| formula | symmetry | system | functional | remark | harmonic mean of the directional hole effective masses [m0] | expt. |
|---|---|---|---|---|---|---|
| Cd2Mg5S4Se3 | R3m | - | r2SCAN meta-GGA | - | 0.523 | - |
| ordered Mg<sub>0.4</sub>Hg<sub>0.2</sub>Zn<sub>0.4</sub>Se | R3m, no. 160 | - | AK13 | - | 0.555 | - |
| SrZrSeO6 | P312 | - | DFT-LDA | - | 4.389 | - |
| lead selenide (PbSe) | Cmcm, no. 63 | - | r2SCAN+rVV10 | doubtful | 0.188 | PbSe (Fm-3m): hole mass = 0.34 m_e (weighted average) |
| C<sub>10</sub>Br<sub>8</sub>N<sub>2</sub> | P2<sub>1</sub>/c, no. 14 | - | rVV10 | doubtful | 3.297 | - |
| In2GaAlN4 | Imm2 | +2% biaxial strain in the (001) plane | GLLB-SC | - | 0.812 | - |
| C<sub>18</sub>H<sub>10</sub>Cl<sub>2</sub>O<sub>2</sub>S<sub>2</sub> | P2<sub>1</sub>/c, no. 14 | - | rVV10 | - | 2.952 | - |
| lanthanum platinum oxide (La<sub>4</sub>PtO<sub>8</sub>) | Cmmm, no. 65 | - | r2SCAN meta-GGA | doubtful | 9.250 | - |